First-principles data

Calculations on a substitutional S impurity at the Cl site (S_{Cl}) in ZnN4H8Cl2 in C2/m, monoclinic (1 of 6 replaced) with hybrid DFT (HSE06) yield a lattice constant a of 9.130 Å, a lattice constant b of 8.099 Å, a lattice constant c of 4.179 Å, a mean distance from the doped site to its 5 nearest neighbours of 2.557 Å and a change in volume per atom of 0.374 %.
With DFT (r2SCAN), we obtain for In7GaP7Sb in Cm, monoclinic a lattice constant a of 27.53 Å, a lattice constant b of 4.189 Å and a lattice constant c of 7.268 Å.
With DFT (PBEsol), we obtain for Ba3CaRh2O9 in P-3m1, trigonal a lattice constant a of 5.758 Å and a lattice constant c of 7.106 Å.
With DFT (r2SCAN), we obtain for a substitutional Si impurity at the In site (Si_{In}) (site 1 of 2) in ZnIn2MnO6 in R3, rhombohedral (1 of 8 replaced) a lattice constant a of 5.231 Å, a lattice constant c of 13.76 Å, a mean distance from the doped site to its 6 nearest neighbours of 1.856 Å and a change in volume per atom of -1.862 %.
Calculations on a substitutional W impurity at the Cu site (W_{Cu}) in GeCu2O4 in Fddd, orthorhombic (1 of 8 replaced) with DFT (r2SCAN) yield a lattice constant a of 8.334 Å, a lattice constant b of 7.861 Å, a lattice constant c of 9.299 Å, a mean distance from the doped site to its 4 nearest neighbours of 1.965 Å and a change in volume per atom of -0.068 %.
With hybrid DFT (HSE06), we obtain for a substitutional Bi impurity at the vanadium site (Bi_{V}) in TiVO4 in Pmc2_1, orthorhombic (1 of 4 replaced) a lattice constant a of 3.748 Å, a lattice constant b of 8.464 Å, a lattice constant c of 6.263 Å, a mean distance from the doped site to its 5 nearest neighbours of 2.230 Å and a change in volume per atom of 4.131 %.
With DFT (r2SCAN), we obtain for Al substituting for Zn in Pd9CuZn2 in P4/mmm (1 in 8) a lattice constant a of 3.877 Å, a lattice constant c of 11.48 Å, a mean distance from the doped site to its 12 nearest neighbours of 2.724 Å and a change in volume per atom of -0.006 %.
With r²SCAN+rVV10, we obtain for Nb substituting for W (next to 6 Se) in W3MoSe3Te5 in P3m1 (1 in 9) a lattice constant a of 3.461 Å, a lattice constant c of 27.55 Å, a mean distance from the doped site to its 6 nearest neighbours of 2.607 Å and a change in volume per atom of 0.562 %.
Calculations on a substitutional Cd impurity at the Zn site (Cd_{Zn}) in Cu2ZnSnS4 in Pmn2_1, orthorhombic (1 of 4 replaced) with DFT (r2SCAN) yield a lattice constant a of 7.667 Å, a lattice constant b of 6.644 Å, a lattice constant c of 6.337 Å, a mean distance from the doped site to its 4 nearest neighbours of 2.525 Å and a change in volume per atom of 1.748 %.
Calculations on InSbO2 in R-3m, rhombohedral with DFT (r2SCAN) yield a lattice constant a of 3.307 Å, a lattice constant c of 20.21 Å, a density of 6.989 g/cm³, a mean distance to the nearest neighbour of 2.219 Å and a mean distance from Sb to its 2 nearest neighbours of 2.276 Å.
Calculations on Nb2RhAl3 in P6_3/mmc, hexagonal with DFT (r2SCAN) yield a lattice constant a of 5.203 Å and a lattice constant c of 7.888 Å.
Calculations on a substitutional Ir impurity at the Sr site (Ir_{Sr}) in infinite-layer SrCuO2 (1 of 8 replaced) with DFT (r2SCAN) yield a lattice constant a of 3.925 Å, a lattice constant c of 3.322 Å, a mean distance from the doped site to its 8 nearest neighbours of 2.178 Å and a change in volume per atom of -2.731 %.
With DFT (r2SCAN), we obtain for a substitutional Co impurity at the Fe site (Co_{Fe}) (next to 6 Fe, 4 Ti and 4 Zr) in ZrTi2Fe3 in P4/mmm, tetragonal (1 of 12 replaced) a lattice constant a of 3.012 Å, a lattice constant c of 9.142 Å, a mean distance from the doped site to its 14 nearest neighbours of 2.822 Å and a change in volume per atom of 1.037 %.
With DFT (r2SCAN), we obtain for ZrRh6Ge4 in P-6m2, hexagonal a lattice constant a of 7.151 Å and a lattice constant c of 3.738 Å.
With DFT (r2SCAN), we obtain for LaBS3 in C2/m, monoclinic a lattice constant a of 10.35 Å, a lattice constant b of 8.309 Å and a lattice constant c of 4.575 Å.
Calculations on Mo2Ru3Ni in P-6m2 with DFT (PBEsol) yield a lattice constant a of 2.722 Å and a lattice constant c of 12.73 Å.
With DFT (r2SCAN), we obtain for Y5P4S in I4/m a lattice constant a of 8.936 Å, a lattice constant c of 5.650 Å, a density of 4.420 g/cm³, a mean distance to the nearest neighbour of 2.802 Å and a shortest distance between two atoms of 2.798 Å.
With DFT (r2SCAN), we obtain for Cs3Na3As2 in R-3m, rhombohedral a lattice constant a of 6.730 Å and a lattice constant c of 24.97 Å.
With DFT (r2SCAN), we obtain for a substitutional Pd impurity at the Au site (Pd_{Au}) (site 1 of 3) in La2Au4Al3Si in P-4m2, tetragonal (1 of 16 replaced) a lattice constant a of 4.427 Å, a lattice constant c of 10.40 Å, a mean distance from the doped site to its 4 nearest neighbours of 2.570 Å and a change in volume per atom of -0.356 %.
Calculations on Pt substituting for Ti (site 1 of 2) in Ti2Si2MoC5 in P3m1 (1 in 8) with DFT (r2SCAN) yield a lattice constant a of 3.178 Å, a lattice constant c of 13.64 Å, a mean distance from the doped site to its 4 nearest neighbours of 2.043 Å and a change in volume per atom of -0.243 %.
Calculations on a substitutional Fe impurity at the Co site (Fe_{Co}) (9-fold site) in Co5Sn7 in I4mm, tetragonal (1 of 15 replaced) with DFT (r2SCAN) yield a lattice constant a of 8.218 Å, a lattice constant c of 6.196 Å, a mean distance from the doped site to its 9 nearest neighbours of 2.583 Å and a change in volume per atom of 0.035 %.
Calculations on a substitutional Mo impurity at the vanadium site (Mo_{V}) in A15 V3Sn (16.7% Mo doping) with DFT (r2SCAN) yield a lattice constant a of 4.960 Å, a mean distance from the doped site to its 14 nearest neighbours of 2.878 Å and a change in volume per atom of 1.524 %.
Calculations on a substitutional Ga impurity at the Zn site (Ga_{Zn}) (site 2 of 4) in Hf3VZn8 in Cm, monoclinic (1 of 24 replaced) with DFT (PBEsol) yield a lattice constant a of 8.742 Å, a lattice constant b of 5.046 Å, a lattice constant c of 8.787 Å, a mean distance from the doped site to its 6 nearest neighbours of 2.574 Å and a change in volume per atom of 0.096 %.
With DFT (r2SCAN), we obtain for V7Sn in I4/mmm a lattice constant a of 4.304 Å and a lattice constant c of 12.28 Å.
With DFT (r2SCAN), we obtain for Ta2Nb5Rh in I4/mmm, tetragonal a lattice constant a of 4.601 Å and a lattice constant c of 13.13 Å.
Calculations on a substitutional Y impurity at the Sc site (Y_{Sc}) (site 1 of 4) in Sc7InN8 in P4/mmm, tetragonal (3.57% Y doping) with hybrid DFT (HSE06) yield a lattice constant a of 3.196 Å, a lattice constant c of 18.12 Å, a mean distance from the doped site to its 6 nearest neighbours of 2.335 Å and a change in volume per atom of 0.912 %.
Calculations on InPS2Se2 in P1 with DFT (r2SCAN) yield a lattice constant a of 5.818 Å, a lattice constant b of 5.999 Å and a lattice constant c of 6.233 Å.
Calculations on a substitutional Pt impurity at the Ni site (Pt_{Ni}) (site 2 of 3) in Ba6Ni5O15 in R32, rhombohedral (1 of 5 replaced) with DFT (r2SCAN) yield a lattice constant a of 9.950 Å, a lattice constant c of 13.02 Å, a mean distance from the doped site to its 6 nearest neighbours of 2.027 Å and a change in volume per atom of 2.624 %.
With DFT (r2SCAN), we obtain for Pb substituting for Sn in Zr5Sn3C in P63/mcm (1 in 12) a lattice constant a of 8.490 Å, a lattice constant c of 5.857 Å, a mean distance from the doped site to its 13 nearest neighbours of 3.232 Å and a change in volume per atom of 0.310 %.
With DFT (r2SCAN), we obtain for La6P5S in C2/m, monoclinic a lattice constant a of 7.396 Å, a lattice constant b of 12.81 Å, a lattice constant c of 7.398 Å, a density of 5.127 g/cm³, a mean distance to the nearest neighbour of 3.004 Å and a β of the conventional cell of 109.5 °.
Calculations on HfTa5C6 in P-3m1, trigonal with DFT (r2SCAN) yield a lattice constant a of 3.175 Å and a lattice constant c of 15.54 Å.
Calculations on Li substituting for Cu in NiCu2Al3 in P4/mmm (1 in 8) with DFT (r2SCAN) yield a lattice constant a of 2.934 Å, a lattice constant c of 8.732 Å, a mean distance from the doped site to its 8 nearest neighbours of 2.575 Å and a change in volume per atom of 0.481 %.